Calculated properties

DFT-PBEsol run on S4SnZr (P-4m2), under 4 GPa (remark: doubtful) finished: density of states within about 0.2 eV of the Fermi level = 0.105 states/eV per atom
DFT-PBE run on MgPbSe2 (R3m) finished: formation energy = -0.8 eV/atom
DFT-PBEsol run on CuRu3 (Pmm2) finished: density = 11.73 g/cm³, mean distance to the nearest neighbour = 2.574 Å, lattice constant a = 2.688 Å, lattice constant b = 4.206 Å, lattice constant c = 4.591 Å, mean distance from the Cu site to its 12 nearest neighbours = 2.632 Å
DFT-HSE06 run on orthorhombic barium fluoride finished: calculated band gap = 9.2 eV [experiment: BaF2 (Fm-3m): band gap 10.5 eV]